bare, unpassivated (110) InP, surface In atom (bonded to 3 P, and to O of the adsorbate; 0.5 Å below the adsorbate-free surface's top heavy atom) beside intact adsorbed HCOOH, coverage 0.68 per nm²; HSE06 ΔSCF on r²SCAN+rVV10 geometries (remark: its lab check passed, but had no case like this; its calibration, in a metal, may not carry over); binding energy Eb of the indium 3d5/2 level with respect to the vacuum level of the surface without adsorbates (calibrated to one measured line) 449.32 eV
hydroxylated bixbyite In2O3(111), with 3.4 bridging OH per nm², surface In atom (bonded to 5 O, and to O of the adsorbate; 1.4 Å below the adsorbate-free surface's top heavy atom; one of 2 alike) beside the adsorbed product of the step O-H* + Ti(OiPr)4 → O-Ti(OiPr)3* + iPrOH, coverage 0.56 per nm²; r²SCAN ΔSCF on r²SCAN+rVV10 geometries (remark: its lab check passed, but had no case like this; its calibration, in a metal, may not carry over; the product may have lower forms); binding energy Eb of the indium 3d5/2 level with respect to the vacuum level of the surface without adsorbates (calibrated to one measured line) 448.42 eV